Simulation summary

Calculations on W replacing Al at the θ-CuAl2(001)/WC-type TaN(0001) coincidence interface (Al-terminated CuAl2, Ta-terminated TaN) (1.08 nm² of interface per solute atom, surface cell ratio 3:15, relative rotation 15°, residual TaN strain 0.1% / -3.7%) with DFT (r2SCAN) (remark: not checked against measurements; an idealized interface, with no sites tried inside the TaN; a lower, rearranged form isn't counted; the host has moments that may be an artifact; the conductor would break within itself first; the fracture surfaces are metastable) yield a free surface segregation energy, bulk CuAl2 substitutional site → CuAl2 fracture surface (negative when surface-bound) of -1.72 eV. With DFT (r2SCAN), we obtain for Si substituting for Al at the coincidence interface of Al-terminated θ-CuAl2(001) with Ti(0001) (one solute atom per 1.08 nm², with Ti strained 0.1% and -3.6% to fit a 3:15 surface-cell match at 15° rotation) (remark: not checked against measurements; an idealized interface, with no sites tried inside the Ti; the partner has distorted; may depend strongly on the coverage; the host has moments that may be an artifact; the interface was relaxed in a higher electronic state; the fracture surfaces are metastable; the conductor would break within itself first) a free surface segregation energy, bulk CuAl2 substitutional site → CuAl2 fracture surface (negative when surface-bound) of -0.25 eV.